First-principles data

Q: What does PBEsol give for the 8-formula-unit perovskite BaZrO₃ cell containing 1 Zn and 2 Ta in place of Zr atoms (most favorable arrangement found, cell and ions relaxed, space group P4/m, referred to pseudo-cubic axes a ≤ b ≤ c) (remark: the same calculation in PBEsol on the r2SCAN+rVV10 structure missed its lab check)?
A: The optical dielectric constant ε_opt (E ∥ a) is 4.99, the high-frequency relative permittivity ε∞ in the b direction is 4.97 and the c-axis electronic dielectric constant is 4.97.

Task: estimate the r²SCAN result for the W impurity in a Σ5(001) twist boundary of FCC Ir (solute in place of Ir, solute density per area 1.35 nm⁻²).
Answer: nearest-neighbour W–Ir spacing (minimum) 2.63 Å, q_Bader(W solute) 1.38 e and expansion normal to the boundary relative to the clean boundary 0.00 Å

Task: estimate the r²SCAN ΔSCF on HSE06 geometries result for a P atom (bonded to 4 In at 2.60 to 2.69 Å; 2.6 Å from the defect's centre; 1.6 Å into the InP from the interface) at an In dangling bond (backed by two P and one O) (charge +1; 0.6 Å into the InP from the interface) in a stack of In-terminated InP(001) capped with Al₂O₃ (remark: atoms' shifts narrowly missed their lab check; one small model of the interface; the defect has rebonded away from its first site).
Answer: defect-induced shift in the P 2p binding energy of the same atom 0.66 eV

Q: What does r²SCAN give for the recoil ejection of RuO from the surface of initially clean Ru(101̄0) surface with O at a coverage of 13.1 × 10¹⁴ cm⁻² (outward normal recoil on the RuO moiety as a whole, bridging ligands shared with neighbours included, surface coordination 8 Ru-Ru/2 Ru-O/2 O-Ru, Ru 1.59 Å down from the highest atom, 0.92 nm² surface cell, 0 K)?
A: The mean Bader charge on the bonded O neighbors before the kick is -0.75 e and the mean Bader charge on the bonded Ru neighbors before the kick is 0.36 e.

Q: What does r²SCAN ΔSCF on r²SCAN+rVV10 geometries give for a surface O atom (bonded to Hf, and to Mo of the adsorbate; 2.5 Å below the adsorbate-free surface's top heavy atom) beside intact adsorbed MoF6 on amorphous HfO₂ with a surface fluorine density of 6.7 nm⁻² (θ = 0.84 nm⁻²) (remark: its lab check passed, but had no case like this; one small patch, and a learned potential made the glass; the surface is metastable, as it has a lower form; a bond of the surface opens; less sure, as electrons probably drifted into a level that the hole pulls down)?
A: The O 1s BE (vs. E_vac of the adsorbate-free surface, one-point calibration to experiment) is 537.03 eV, the ΔEB(O 1s) relative to the substrate line is 1.40 eV and the core-hole screening contribution to the O 1s BE shift relative to the substrate signal is -0.08 eV.

Q: What does RPBE on r²SCAN+rVV10 geometries give for one Cs atom on a free-standing octahedral (1T) HfSe₂ monolayer missing one Se atom from the upper face and a nearest Se atom from the lower face (remark: the same calculation in r2SCAN+rVV10 missed its lab check; the empty opening is metastable)?
A: The E_sheet + E_free atom − E_sheet+atom at the most stable site is 2.13 eV, the transition-state energy for penetration relative to the free atom is 1.10 eV, the energy of the lowest-energy site referenced to the adatom on the pristine sheet is 0.19 eV and the energy of the penetration transition state referenced to the adatom on the pristine sheet is 3.42 eV.

Task: estimate the r²SCAN result for an excess oxygen atom in a-W₆₄B₂₀N₁₆ (mean across supercells) (remark: not checked against measurements; a most stable site has a host atom moved to another place, and a lower one may have been missed; an unconverged hop may be higher; a learned potential made the glass).
Answer: zero-point correction to the activation energy of diffusion -0.02 eV

Q: What does rev-vdW-DF2 give for PH2 adsorbed on Al/Cu-terminated η2-CuAl(001) (axes b < c < a)?
A: The shortest P-Al distance (adsorbate P, surface Al) is 2.45 Å and the d_P–H of the adsorbed species is 1.43 Å.

Q: What does ωB97X-D3(BJ) give for gaseous Ru(CO)2(tBu-dad)⁻ (doublet, anion of: dicarbonyl(1,4-di-tert-butyl-1,4-diazabutadiene)ruthenium)?
A: The centre-to-ligand Ru–C distance is 1.814 Å, the centre-to-ligand Ru–N distance is 2.171 Å, the carbon–ruthenium–carbon angle is 84 deg, the C-Ru-N bond angle (min.) is 99 deg, the max. bond angle C-Ru-N is 177 deg and the nitrogen–ruthenium–nitrogen angle is 77 deg.

Q: What does BEEF-vdW on rev-vdW-DF2 geometries give for an ordered monolayer of the thiol C10H5F17S (R-SH → RS* + ½ H2, R = 1H,1H,2H,2H-perfluorodecyl) on bare (110) surface of NiAl (2.89 × 10¹⁴ molecules/cm², 1 per cell) (remark: not checked against measurements)?
A: The grafting energy per molecule from the vapour onto the ungrafted surface (favourable when negative) is -1.56 eV and the substrate work function before coating is 4.91 eV.

Task: estimate the ωB97M-V/C-PCM//B3LYP-D4 result for the aqueous cleavage of the Zn-O bond of Zn(OH)(H2O)2-OZn(OH)(H2O)2 (a cluster model of an oxide of In, Ga, Zn or Sn, such as IGZO or ITO) by acetic acid (microsolvated by 3 extra waters, 1 mol/L etchant, metal binds the entering ligand first) (remark: this method missed its lab check; the metal has fewer neighbors than in many solids, so may react far more easily than its film; the metal may hold too few waters; ωB97M-V's barriers on metals are below measured ones; forms with a further bridge, which can be much lower, were left out).
Answer: log10 of the pseudo-first-order Eyring rate constant per bond in s⁻¹ at 25 °C and 1 mol/L etchant 7.7

Q: What does DD-PBE0 on r²SCAN geometries give for an extra Rh atom in amorphous SiOₓ with x = 1.5 (net charge +1, mean of the cells) (remark: not checked against measurements; the glass is a bond-switching model; charge or spin leaves the guest in some cells; an electronic state is unsure; a lower path may be missing)?
A: The Em for migration 10 Å away from the lowest-energy site is 3.51 eV.

Q: What does HSE06 give for a Si vacancy near the interface of SiO2 on Si0.75Ge0.25(110) strained to Si (4.7 Å into the Si0.75Ge0.25 from interface 1, at a site bonded to 1 Ge + 3 Si) (remark: one site in one model)?
A: The integrated spin density in charge state -2 is 0.00 μ_B and the d_min(Si–Si) across the vacancy, q = -2 is 2.74 Å.

Q: What does r²SCAN+rVV10 give for the reaction Zr-O + CH3OH → Zr-OCH3 + H-O of one molecule with one Zr-O bond in amorphous ZrO2 (at one 2.02 Å bond picked for a low transition state, with the attacked Zr bonded to 6 O, and the leaving O to 3 Zr at angles of 130° and 132° to the bond, at the transition state) (remark: a learned potential made the glass; other bonds change too; the attacked bond doesn't fully break)?
A: The imaginary frequency (rest of the glass fixed) is 451 1/cm, the Zr–O distance for the scissile bond (attacked to departing atom) is 2.21 Å, the Zr–O distance (attacked atom to the molecule's O) is 2.43 Å, the separation of the migrating hydrogen from the molecule-derived oxygen is 1.27 Å and the O···H distance (leaving atom to transferred atom) is 1.16 Å.

Task: estimate the ωB97X-D3(BJ) result for the product complex of the gas-phase protolysis Mo(N(CH3)2)4 + N2H4 → Mo(N(CH3)2)3(NH2NH) + HN(CH3)2 (singlet).
Answer: molybdenum–nitrogen distance for the bond that the reaction cleaves 2.44 Å, bond order (Mayer) of the Mo–N bond broken on going from reactants to products 0.26, hydrogen–nitrogen distance for the bond that the reaction cleaves 2.37 Å, bond order (Mayer) of the H–N bond broken on going from reactants to products 0.00, Mo–N distance (bond formed in the reaction) 1.96 Å and Mo-N Mayer bond order (bond formed by the reaction) 1.04

Q: What does HSE06 give for the vacancy-lanthanum pair (v_O–La_Zr) in ordered Hf₀.₅Zr₀.₅O₂ (Pc) (atomically ordered alloy, global-minimum geometry for each charge state q) (remark: not checked against measurements)?
A: The lowest eigenvalue of the elastic dipole tensor in charge state -1, with the Fermi level at the VBM (positive for lattice expansion) is 8.2 eV, the elastic dipole tensor, middle principal component, q = -1, EF at VBM, positive if the defect expands the lattice is 14.0 eV and the largest eigenvalue of the defect force-dipole tensor at charge -1, with the Fermi level at the valence band edge (positive when the defect expands the lattice) is 16.5 eV.